{"compound": "am-InGaZnO4", "system": "O atom (bonded to 2 In, 1 Ga and 1 Zn; 3.12 Å from the defect) at an O vacancy holding one H (charge -1; as H on metal; the missing O was bonded to 2 Ga and 1 Zn; nearest metals Zn at 1.6 Å, Ga at 1.8 Å, Ga at 1.9 Å, Zn at 3.2 Å and In at 3.3 Å)", "method": "DFT-r2SCAN", "remark": "not checked against measurements; a learned potential made the glass; it may ionize in a larger cell; metals trap two of the electrons, and in HSE06 such forms are almost never as stable as charge +1; without the cell's charged background, about 0.2 eV higher per unit of positive charge; with the core hole its sign may differ", "initial-state contribution to the O 1s binding energy shift from the average over O atoms in the defect-free film [eV]": 0.04, "initial-state chemical shift of the O 1s XPS binding energy from the same atom's defect-free value [eV]": -0.13}
{"compound": "amorphous ternary oxide containing indium and zinc in a mole ratio of 1 to 1", "system": "O atom (bonded to 2 In and 2 Zn; 2.94 Å from the defect) at interstitial H (charge -1; as a hydroxyl; nearest metals Zn at 2.4 Å, Zn at 2.4 Å, Zn at 2.5 Å, In at 2.7 Å and In at 3.0 Å)", "method": "DFT-r2SCAN", "remark": "not checked against measurements; a learned potential made the glass; it may ionize in a larger cell; metals trap two of the electrons, and in HSE06 such forms are almost never as stable as charge +1; without the cell's charged background, about 0.2 eV higher per unit of positive charge; with the core hole its sign may differ", "initial-state contribution to the O 1s binding energy shift from the average over O atoms in the defect-free film [eV]": -0.27, "initial-state chemical shift of the O 1s XPS binding energy from the same atom's defect-free value [eV]": -0.09}